Simulation summary

crystal & space group & functional & me* [m_e] \\
\hline
Rb2TlGe2Cl7 & C2/m, #12 & r2SCAN+rVV10 & 0.41 \\
C9H18Cl4N3O2P3 & P-1, #2 & r2SCAN+rVV10 & 4.80 \\
Cs3TlAu6S5 & P31m, #157 & r2SCAN+rVV10 & 0.90 \\
Cs2ZnH4 & Pnma, #62 & r²SCAN & 0.68 \\
InGaSeS2 & Cmc2_1, #36 & r2SCAN+rVV10 & 0.22 \\
TiOSCl6 & P-1, #2 & r2SCAN+U+rVV10 & 6.70 \\
KZn2TlSb2 & P-3m1, #164 & r2SCAN+rVV10 & 0.27 \\
Y4Ti3GeO14 & R-3m & r²SCAN & 2.20 \\
Mn5Sb(PO4)6 & P1, #1 & r2SCAN+U & 3.30 \\
BaLa2O4 & Fd-3m, #227 & r²SCAN & 0.55 \\
BaLaAuTe2S & Cmcm, #63 & r2SCAN+rVV10 & 0.50 \\
CsHgTe & Immm, #71 & r2SCAN+rVV10 & 0.27 \\
Sc2V2O7 & C2/m & r2SCAN+U & 2.10 \\
K2TiI2Cl4 & I4/mmm, #139 & r2SCAN+rVV10 & 2.90 \\
Cs2SnAs2 & Ibam & r2SCAN+rVV10 & 1.00 \\
RbK2TlI4 & P2/m, #10 & r2SCAN+rVV10 & 0.59 \\